Computed values

According to r²SCAN+rVV10//rev-vdW-DF2, an adlayer of CH3O on Si-terminated Mo3Si(110) (1.35 nm² cell) (remark: not checked against measurements; the surface itself rearranges; at best metastable in rev-vdW-DF2; may be far too high, as forms that rebuild the surface were set aside) has a coverage-dependent average formation energy per adsorbate, θ = 13.3 nm⁻², relative to CH4, H2O and H2 in the gas phase of 1.07 eV and a coverage-dependent average formation energy per adsorbate, θ = 14.0 nm⁻², relative to CH4, H2O and H2 in the gas phase of 1.30 eV. At the LC-ωPBE-D3(BJ)/SMD//B3LYP-D4 with no outer waters level, the ligand-exchange equilibrium [Zr(OH)2(H2O)6]²⁺ + C2H5NO2 ⇌ [Zr(C2H5NO2)(OH)2(H2O)4]²⁺ + 2 H2O in water (ligand, in any protonation state: glycinate) (remark: not checked against measurements, and ωB97M-V/SMD's mean absolute error on binding constants is 8.1 log units) shows a logarithm of the equilibrium constant (log_10 K) at 25 °C of 7.3. At the harmonic transition-state theory on rev-vdW-DF2 level, the reaction cyclo[C(CH3)(O)CHCHCHCH]* → (MeCp)* + O* on Ir(111) (remark: this method missed its lab check on barriers) shows a base-10 logarithm of the forward reaction rate constant in s⁻¹ at 200 °C of 3.8, a base-10 logarithm of the forward reaction rate constant in s⁻¹ at 300 °C of 5.5, a base-10 logarithm of the forward reaction rate constant in s⁻¹ at 400 °C of 6.6 and a log10 of the reverse rate constant in s⁻¹ at 300 °C, per site at unit coverages of 1.5. At the r²SCAN+rVV10 level, ZrO2 in the tetragonal P42/nmc structure with Mg replacing 6.25% of the cations, charge-balanced by vacancies on 3.12% of the O sites (clamped to the polar phase's (001) plane at -2% biaxial strain, in its own lowest orientation, one quasi-random Zr30Mg2O62 cell) shows a mean Bader net atomic charge on magnesium of 1.77 e, a mean Bader net atomic charge on zirconium of 2.69 e and a mean Bader net atomic charge on oxygen of -1.36 e. According to ωB97M-V/SMD//B3LYP-D4, the aqueous oxidation of the Si-H bond of SiH-H on an edge of a ten-atom cage cut from silicon and capped with H, as on a (100) face (a cluster model of silicon) by peracetic acid (3 further explicit waters, etchant at 1 mol/L, multistep oxidation) (remark: this method missed its lab check; in ωB97M-V/SMD it lies below a neighboring minimum, so is no barrier from that side) has a free energy of TS1 with respect to the isolated reactants at 25 °C (Si–O formation with 2 H transfers) of 89.4 kJ/mol. According to DFT-r2SCAN, a C vacancy near the interface of SiO2 on 4H-SiC(11-20) (0.8 Å into the 4H-SiC from interface 2, at a site bonded to 1 O + 3 Si) (remark: one site in one model; the defect moves or rebonds away from this site; includes a wider rearrangement of the stack; a charge may be bound only by the small cell; an unsure charge correction; the same calculation in HSE06 missed its lab check) has an E(0/-3) − EV in terms of the 4H-SiC valence band edge of 2.27 eV. According to RPBE + transition-state theory with r²SCAN vibrations, CaSi [Cmcm] (0.2 at.% excess Si) (remark: the same calculation in r2SCAN missed its lab check on diffusion in compounds; a lower path may exist) has a local Arrhenius slope −kB ∂ln D/∂(1/T) at 300 °C for net-transport, non-tracer D of Ca along c of 0.81 eV, a lg D of Ca parallel to c at 100 °C, mass-transport diffusivity rather than tracer diffusivity, D in cm² s⁻¹ of -16.9, a lg D of Ca parallel to c at 300 °C, mass-transport diffusivity rather than tracer diffusivity, D in cm² s⁻¹ of -13.1 and a lg D of Ca parallel to c at 400 °C, mass-transport diffusivity rather than tracer diffusivity, D in cm² s⁻¹ of -12.0. According to PBEsol (partly with r²SCAN force constants) + T-matrix and Boltzmann transport, Mg on Be's site in wurtzite BeO [P63mc] (neutral, averaged over directions) (remark: the same calculation in r2SCAN missed its lab check) has a phonon thermal conductivity at 300 K and a defect density of 1 × 10¹⁷ cm⁻³ of 371 W m-1 K-1, a κ_lat(300 K) at a defect concentration of 1×10¹⁸ cm⁻³ of 367 W m-1 K-1, a 300 K lattice thermal conductivity at a defect density of 1E19 cm-3 of 335 W m-1 K-1, a κph (T = 300 K, N_def = 1 × 10²⁰ cm⁻³) of 208 W m-1 K-1 and a κph (T = 300 K, n_def = 1 × 10²¹ cm⁻³) of 76.5 W m-1 K-1. According to r²SCAN+rVV10, geminally hydroxylated α-quartz SiO2(0001) (9.7 silanols per nm²) after 3.5 OH per nm² have been replaced with F (1.44 nm² cell) has a Q_Bader (mean) of added F bound to 1 Si of -0.86 e and a mean F-Si bond length for added F bonded to 1 Si of 1.577 angstrom. According to r²SCAN+rVV10, tetrakis(ethylmethylamido)hafnium adsorbed on a full inhibitor layer of acetic acid (bound by AcOH → C2H3O2* + ½ H2; 6.7 per nm²) on bare Cu(111) (1.48 nm² cell) (remark: not checked against measurements) has a molecular E_ads, negative for exothermic adsorption of -0.60 eV. At the DD-PBE0 on r²SCAN+rVV10 geometries level, the anatase polymorph of TiO2 with 1 O-site vacancy and substitution of 1 Ti by Ca per 16 formula units (lowest arrangement found, stress-free, space group Pm) (remark: not checked against measurements; functionals give different space groups) shows a calculated band gap of 3.7 eV. At the HISS level, regular Hf–O bond near the interface between amorphous SiO2 and amorphous HfO2 on top of it (2.1 Å into the amorphous HfO2 from interface 1, total charge 0, reaction: among the atoms of Hf-O + H2O, a step that breaks Hf-O, Hf-O, Hf-O and O-H and forms Hf-O, Hf-O, Hf-O, Hf-O, Hf-O and O-H) (remark: one path at one site in one model; a more direct path may be much lower; not checked against measurements) shows a TS energy referenced to the separated reactants, neutral site and gas-phase H2O of 2.26 eV. At the DFT-r2SCAN level, W [Im-3m] (in compression along [100], other stresses relaxed) shows a ΔV/V0 at a compressive strain of 10.9% of -3.7 %, a ΔV/V0 at a compressive strain of 12% of -3.4 % and a ΔV/V0 at a compressive strain of 14% of -1.4 %. At the r²SCAN-D4//ωB97X-D3(BJ) level, gaseous SnHI2 (name: hydridodiiodotin) (remark: not checked against measurements) shows an ionisation energy (vertical) of 8.21 eV, a first adiabatic ionization energy of 7.68 eV and an adiabatic electron affinity of 3.23 eV. According to ωB97M-V/SMD//B3LYP-D4 with 12 explicit outer waters and a learned potential's vibrations, the aqueous conversion of [Sr(C5H7O2)(H2O)6]⁺ (dodecahedral, singlet, ligand bound by 2 carbonyl O) to [Sr(C5H7O2)(H2O)7]⁺ (capped square antiprismatic, singlet, ligand bound by 2 carbonyl O) (balanced by liquid water; ligand, in any protonation state: acetylacetonate) (remark: not checked against measurements; unsure by about 10 kJ/mol) has a standard Gibbs free energy change at 25 °C of 1.0 kJ/mol. According to rev-vdW-DF2, RuO3 adsorbate on RuAl(100), Al-terminated (remark: this method missed its lab check on binding energies) has a G_ads (harmonic), 10 Pa, 200 °C of -5.11 eV, a G_ads (harmonic), 10 Pa, 300 °C of -4.82 eV and a G_ads (harmonic), 10 Pa, 400 °C of -4.52 eV. At the scalar-relativistic ωB97M-V level, the isolated neutral Zn–Sb diatomic system (lowest electronic state found, head-on collision, by centre-of-mass energy) (remark: not checked against measurements) shows a distance of closest approach at 1 eV of 2.118 angstrom, a distance of closest approach at 3 eV of 1.906 angstrom, a distance of closest approach at 10 eV of 1.644 angstrom, a distance of closest approach at 30 eV of 1.386 angstrom, a distance of closest approach at 100 eV of 1.112 angstrom and a distance of closest approach at 300 eV of 0.882 angstrom. At the a collision-limit estimate on ωB97M(2)//PBE0-D3(BJ) with Lindemann falloff level, the gas-phase reaction Al(CH3CH(CH2)CH3)2Cl → Al(CH3CH(CH2)CH3)(CH3CHCH2)Cl + CH3 (remark: not checked against measurements) shows a log10 of an upper bound on the rate constant in s⁻¹ at 300 °C, in 100 Pa of N2 of -11.2. At the scalar-relativistic r²SCAN level, the isolated neutral Cl–Pt diatomic system (lowest electronic state found, spin-unrestricted) shows a S² expectation value at an internuclear distance of 0.7 Å of 0.75, a S² expectation value at an internuclear distance of 0.8 Å of 0.75, a S² expectation value at an internuclear distance of 0.9 Å of 0.76, a S² expectation value at an internuclear distance of 1 Å of 0.75, a S² expectation value at an internuclear distance of 1.1 Å of 0.76 and a S² expectation value at an internuclear distance of 1.2 Å of 0.76. At the LAK + Boltzmann transport with a constant mean free path level, cubic Laves phase NaPt2 (r2SCAN structure) (remark: not checked against measurements) shows a transverse ordinary magnetoresistance Δρ/ρ0 (three-axis mean, B × mean free path = 100 T·nm) of 1.5 %, a transverse ordinary magnetoresistance Δρ/ρ0 (three-axis mean, B × mean free path = 1000 T·nm) of 37 %, an orbital LMR at B × MFP = 100 T nm (mean of three axes) of 0.67 % and an orbital LMR at B × MFP = 1000 T nm (mean of three axes) of 13 %. According to r²SCAN+rVV10, antipolar orthorhombic (Pbca) Hf0.5Zr0.5O2 with Al on 6.25% of the cation sites and compensating vacancies on 1.56% of the O sites (clamped to the polar phase's (111) plane at 0% biaxial strain, in its own lowest orientation, one quasi-random Hf15Zr15Al2O63 cell) has an effective coordination number of O of 3.3 and an average bond distance of O to its bonded neighbors of 2.117 angstrom. At the DFT-PBEsol level, polar orthorhombic HfO2 (space group 29) with cation-site Sc at 12.5% and compensating O vacancies on 3.12% of the O sublattice ((111) film at 0% biaxial strain, one quasi-random Hf28Sc4O62 cell) (remark: not checked against measurements) shows a calculated band gap (counting any defect levels) of 3.8 eV. At the DFT-r2SCAN level, Re_Si in 4H-CSi (on the quasi-cubic site of Si, net spin 1 μB at charge +2 and 2 μB at charge +1) (remark: one charge would lose its carrier to a band) shows a ΔQ in the one-dimensional configuration coordinate diagram (+2/+1) of 0.54 amu^½ Å and a maximum atomic displacement between charge states +2 and +1 of 0.05 angstrom. At the DFT-HSE06 level, a complex of a Zn vacancy and 2 added H near the a-HfO2/a-InGaZn4O7 interface (2.2 Å into the amorphous InGaZn4O7 from interface 1) (remark: one site in one model; shallow levels aren't counted; the passivant doesn't stay bonded at the defect; the defect moves or rebonds away from this site; includes a wider rearrangement of the stack) shows an equilibrium charge state for EF = E_VBM of a-InGaZn4O7 of 4 e and an equilibrium defect charge in the n-type limit, EF = EC of amorphous InGaZn4O7 of 0.00 e.